Calculated properties

r2SCAN+rVV10 run on N in place of O at the head-to-tail 90° domain wall on (101) in tetragonal PbTiO3, charge -1, defect at (0, 0.5, 0.5) of the non-polar parent's cell, one defect per 89 Å² of wall (remark: not checked against measurements; the periodic cell distorts the wall's potential step; uncorrected for its images' field, which can attract the wall) finished: defect binding energy at the domain wall, where positive values favour binding = 0.120 eV, unsigned energy difference of the defect between the two domains = 0.045 eV
HSE06 on r2SCAN+rVV10 geometries run on N_O at the 180° domain wall on (010) in polar orthorhombic HfO₂ (space group Pca2_1), with the tetragonal pattern kept and the polar layers in register, at +1% biaxial strain across the polar axis, charge -1, defect at (0.25, 0.75, 0.25) of the non-polar parent's cell, 3-fold O site, one defect per 53 Å² of wall (remark: not checked against measurements; uncorrected for its images' field, which can attract the wall) finished: defect binding energy at the domain wall, where positive values favour binding = 0.132 eV, unsigned energy difference of the defect between the two domains = 0.000 eV
r2SCAN+rVV10 run on V_O at the 180° (100) domain wall in orthorhombic Pca2_1 HfO₂, wall without tetragonal-mode reversal or polar-layer shift, one q = +1 defect per 51 Å² of wall, located at (0.25, 0.75, 0.25) in the non-polar parent cell, 3-fold O site (remark: not checked against measurements; the wall slides freely from some places; the fixed cell favours places midway through a step; uncorrected for its images' field, which can attract the wall) finished: defect binding energy at the domain wall, where positive values favour binding = 0.254 eV